DFT results

Calculations on a Ga atom (bonded to 4 O at 1.82 to 1.98 Å) in amorphous InGaZnO4 of low density (4.75 g/cm³) (defect-free, quenched sample 2) with HSE06 on r2SCAN geometries (remark: such values missed their lab check; a learned potential made the glass) yield a quadrupole coupling C_Q of ⁷¹Ga of 27.8 MHz.
With r²SCAN, we obtain for a Ga atom (bonded to 5 O at 1.87 to 2.03 Å) in amorphous mixed oxide of indium, gallium and zinc in the atomic proportions 1:3:2 (defect-free, quenched sample 1) (remark: such values missed their lab check; a learned potential made the glass) a quadrupole coupling C_Q of ⁷¹Ga of -10.8 MHz and a field-gradient asymmetry η of 0.61.
With HSE06 on r2SCAN geometries, we obtain for a Ga atom (bonded to 4 O at 1.82 to 1.93 Å) (the higher in coupling of 2 such) in amorphous Ga-Zn mixed oxide with a molar Ga-to-Zn ratio of 2:1 (defect-free, quenched sample 2) (remark: such values missed their lab check; a learned potential made the glass) a quadrupole coupling C_Q of ⁷¹Ga of 25.9 MHz.
Calculations on a Ga atom (bonded to 5 O; 2.84 Å from the defect) at interstitial H (charge +1; as a hydroxyl; nearest metals Ga at 2.3 Å, Ga at 2.3 Å, Ga at 2.8 Å, Ga at 2.8 Å and Ga at 3.2 Å) in amorphous Ga₂O₃ (a-Ga₂O₃) with r²SCAN (remark: such values missed their lab check; a learned potential made the glass) yield a quadrupole coupling C_Q of ⁷¹Ga of -11.8 MHz and a field-gradient asymmetry η of 0.66.
Calculations on a Ga atom (bonded to 4 O; 3.63 Å from the defect) at an O vacancy (charge +2; the missing O was bonded to 2 In and 1 Ga; nearest metals Ga at 2.0 Å, In at 2.0 Å, In at 2.9 Å, In at 3.4 Å and Ga at 3.5 Å) in amorphous mixed oxide of indium, gallium and zinc in the atomic proportions 1:2:1 with r²SCAN (remark: such values missed their lab check; a learned potential made the glass; includes a lasting rearrangement of the glass) yield a quadrupole coupling C_Q of ⁷¹Ga of 13.7 MHz and a field-gradient asymmetry η of 0.17.
Calculations on a Ga atom (bonded to 4 O; to 5 O without the defect; 2.43 Å from the defect) at an O vacancy holding one H (charge +1; as H on metal; the missing O was bonded to 2 In, 1 Ga and 1 Zn; nearest metals Zn at 1.9 Å, In at 2.2 Å, Ga at 2.4 Å, In at 2.6 Å and Zn at 3.1 Å) in amorphous mixed oxide of indium, gallium and zinc in the atomic proportions 2:1:2 with HSE06 on r2SCAN geometries (remark: such values missed their lab check; a learned potential made the glass) yield a quadrupole coupling C_Q of ⁷¹Ga of -26.1 MHz.
With r²SCAN, we obtain for a Ga atom (bonded to 4 O at 1.81 to 1.97 Å) in amorphous mixed oxide of indium, gallium and zinc in the atomic proportions 4:2:3 (defect-free, quenched sample 5) (remark: such values missed their lab check; a learned potential made the glass) a quadrupole coupling C_Q of ⁷¹Ga of 17.3 MHz and a field-gradient asymmetry η of 0.30.
Calculations on a Ga atom (bonded to 4 O at 1.79 to 1.87 Å) in amorphous Ga-Zn oxide (Ga:Zn = 5:1) (defect-free, quenched sample 2) with HSE06 on r2SCAN geometries (remark: such values missed their lab check; a learned potential made the glass) yield a quadrupole coupling C_Q of ⁷¹Ga of -18.9 MHz.